{"compound": "SiN2", "space_group": "Pa-3", "method": "r²SCAN shifted to the HSE06 gap", "n∞": 2.21, "optical permittivity ε_opt": 4.86, "n at 589 nm": 2.23, "Abbe value": 65, "direct absorption onset at α = 1 μm⁻¹ [eV]": 7.55, "theoretical offset of the absorption onset above the band gap [eV]": 0.81}